1. β-Si3N4 (space group P63/m), Al on Si's site next to Si on N's site, on the N site with 3 Si neighbours at a mean 1.73 Å, net spin 1 μB at charge +1 and 0 μB at charge 0: DFT-r2SCAN (remark: one charge is never the lowest (negative U); the pair isn't bound at some charges; such barriers missed their lab check, and real ones can be far lower) Marcus electron-capture barrier, q = +1 2.12 eV, classical hole trapping barrier from configuration-coordinate potential energy curves, defect charge 0 before capture 0.07 eV, Marcus-theory energy barrier to hole capture, initial charge 0 0.02 eV